* technetium palladium nitride (Tc2Pd4N) (space group P3m1, #156): r²SCAN volume per atom 13.3 Å³/atom
* rock-salt SnP (space group Fm-3m): r2SCAN+rVV10 net magnetic moment μ 0.00 Bohr magnetons per atom
* Si3Cl4F6 (space group P-1, #2): r2SCAN+rVV10 with independent particles and HSE06's gap independent-particle electronic dielectric constant 2.47, Abbe number V_d 12.7, theoretical maximum solar cell efficiency for a film 500 nm thick 3.1 %, optical absorption coefficient α at 589 nm 0.00 per μm
* calcium oxide (CaO2) (space group I4/mmm, #139): HSE06, of the electrons alone, at long wavelengths birefringence Δn 0.037, index of refraction 1.721 [observed: refractive index = 1.895 (tetragonal, at 589 nm)]
* Li2Hg2GeTe5 (space group C2, #5): HSE calculated energy band gap 1.39 eV
* Li2CdSiO4 (space group I-42m, #121): r²SCAN ρ 4.23 g/cm^3, cohesive energy (E_coh) 4.91 eV atom⁻¹
* bismuth tin telluride (BiSn2Te2) (space group I4/mmm, #139): r²SCAN photon-energy span of the hyperbolic band 0.00 eV, C*_ab 2, CIE L* 89, a* 2, yellowness (b*) -1, fraction of incident solar radiation absorbed by a flat surface 26 %
* CuBe2BS4 (space group Pmc21): r²SCAN net magnetic moment μ 0.00 Bohr magnetons per atom
* Tl2IBr (space group R-3m): r2SCAN+rVV10 pressure derivative of the average refractive index (dn/dP) 74.30 10⁻³ per GPa, maximum stress-optic constant C 314.19 per TPa, largest longitudinal-mode acousto-optic figure of merit 453.24 10⁻¹⁵ s³/kg, Brillouin figure (n⁷p²/ρv)_max 4100 10⁻⁹ m² s/kg
* HgSbF3 (space group R3m, #160): rev-vdW-DF2 calculated E_g^dir 2.77 eV
* lithium manganese chromium oxide (LiMnCrO4) (space group Imma, #74): r2SCAN+U ρ 4.30 g/cm^3, E_hull (compound itself excluded from the hull) -32 meV per atom
* osmium chloride (OsCl2) (space group Pnnm, #58), temperature: 300: Boltzmann equation in PET-OMAD (on a structure that the potential relaxed and DFT didn't) MLIP-BTE ⟨κ_lat⟩ at 300 K 20.00 W/(m K), MLIP-BTE lattice thermal conductivity κ_L in the best-conducting direction at 300 K 26.10 W/(m K), smallest eigenvalue of κ_lat (ML potential, phonon BTE, T = 300 K) 15.5 W/(m K), κ_L anisotropy (max/min) at 300 K from the phonon BTE with an ML potential 1.68, average isotopically pure lattice thermal conductivity at 300 K (BTE, machine-learning potential) 20.80 W/(m K), phonon ⟨Γ/ω⟩ at 300 K (MLIP, BTE) 0.6 %
* Ac-Pt-Tl compound Ac4PtTl12 (space group Im-3m, #229): r²SCAN formation energy -0.38 eV atom⁻¹
* Ba-Hg-In compound Ba3Hg10In (space group Immm, #71): r2SCAN+rVV10 ρ 10.81 g/cm^3, E_hull (compound itself excluded from the hull) -3 meV per atom, cohesive energy (E_coh) 1.67 eV atom⁻¹, total density of states (TDOS) at E_F 0.44 per eV per atom
* sodium lithium magnesium arsenide (NaLiMg2As2) (space group P-4m2, #115): r2SCAN+rVV10 formation energy -0.78 eV atom⁻¹
* Rb3BP2 (space group C2/c, #15): HSE calculated E_g^dir 2.59 eV
* CsAcGeTe4 (space group P2_1, #4): r2SCAN+rVV10 net magnetic moment μ 0.00 Bohr magnetons per atom
* Ag2HgGeF8 (space group P2, #3): r2SCAN+D4 volume per atom 14.9 Å³/atom
* rubidium beryllium bromide (RbBeBr3) (space group R3m, #160): r²SCAN ρ 3.28 g/cm^3, E_hull (compound itself excluded from the hull) 43 meV per atom, cohesive energy (E_coh) 3.21 eV atom⁻¹
* SrB2O4 (space group Pbcn, #60): r2SCAN+rVV10 lowest optical phonon frequency at Γ 51 cm-1, frequency of the highest optical mode at the Γ point (LO–TO splitting included) 1591 cm-1
* Na2O2 (space group P-62m): HSE calculated energy band gap 3.99 eV
* NaSbP2Se6 (space group R3, #146): r2SCAN+rVV10 volume per atom 26.2 Å³/atom
* potassium copper selenide (KCu8Se2) (space group Cmmm, #65): GGA-PBEsol formation energy -0.20 eV atom⁻¹
* KLi3Se2 (space group C2/m): r2SCAN+rVV10 net magnetic moment μ 0.00 Bohr magnetons per atom
* KNa2BiF6 (space group R3): G₀W₀@r2SCAN (with r2SCAN's spin-orbit coupling added) smallest direct bandgap in single-shot GW (G₀W₀) with spin–orbit effects 7.86 eV, calculated ΔE_g (direct minus fundamental, SOC-corrected G0W0) 0.04 eV
* Sr-Pt compound SrPt (space group P6_3/mmc, #194): r²SCAN photon-energy span of the hyperbolic band 0.00 eV, C*_ab 12, CIE L* 60, a* 8, yellowness (b*) -9, lowest principal plasma energy 2.36 eV
* SOD-ZnO: HSE06, on the structure from r2SCAN, of the electrons alone, at long wavelengths HSE06 refractive index 1.774, HSE06 birefringence 0.000 [observed: ZnO (P63mc): refractive index = 2.008 (298 K); ZnO (zincite, P63mc): size of the birefringence = 0.016 (at 589 nm, uniaxial positive)]
* lanthanum ruthenium silicide (LaRuSi) (space group P4/nmm, #129): r²SCAN v_F 3.75 10⁵ m/s
* calcium platinum silicide (CaPt2Si2) (space group I4/mmm, #139): r2SCAN, for the best-conducting or the mean polarisation energy of the lowest-lying plasmon mode for the most conducting or the mean polarization 16.71 eV
* Li-Rh-Pt-Al compound LiRhPtAl (space group F-43m, #216): GGA-PBEsol room-temperature resistivity 2.9 μΩ·cm
* PtZn2 (space group P4/mmm): phonons alone in PBEsol, at 300 K 300 K mean free path of conduction electrons 22.4 nm
* TiSb2O5 (space group Imm2, #44): r2SCAN+rVV10 net magnetic moment μ 0.00 Bohr magnetons per atom